First-principles data

| compound | symmetry | case | method | remark | result |
|---|---|---|---|---|---|
| InGaAl2N4 | I-42m | -2.4% biaxial strain in the (001) plane | r2SCAN meta-GGA | without LO-TO splitting | highest-frequency Γ mode without LO–TO splitting 706 cm⁻¹ |
| BaMg2AgIn | I4mm, #107 | - | SOGGA | - | volume per atom 27.2 Å3/atom |